DFT results

| compound | theory | interfacial work of separation [J/m2] | closest atomic contact across the interface [Å] | dipole potential step across the interface [eV] |
|---|---|---|---|---|
| scandium(III) telluride (001) (Fddd) covered by cadmium sulfide (110) (F-43m) | r2SCAN+rVV10 | 0.94 | 2.70 | 0.01 |